Computed values

Within PBEsol on rescaled r2SCAN geometries, P trapped at a vacancy in aluminum (space group Fm$\bar{3}$m, No. 225) (equilibrium vacancies, 1 bar P2, compound formation excluded) (remark: not checked against measurements; beyond the dilute limit, so only a formal value) is found to have a log₁₀ solubility of P (P/host atomic ratio) at 100 °C of 6.6, a log₁₀ solubility of P (P/host atomic ratio) at 400 °C of 2.4 and a log₁₀ solubility of P (P/host atomic ratio) at 800 °C of 0.5.